crystal	symmetry	case	method	remark	migration barrier for diffusion within the (010) plane (without zero-point energy) [eV]	migration barrier for diffusion within the (010) plane (with zero-point energy from r2SCAN) [eV]
orthorhombic Si2 Ti1	Cmcm	Cl interstitial migration, the diffusing chlorine pushes a host silicon atom off its site and takes its place along the way	PBEsol on rescaled r²SCAN geometries	not checked against measurements; one hop wasn't confirmed by a DFT saddle, so a barrier may be higher; reaching this path from the most stable site may cost more	1.03	0.99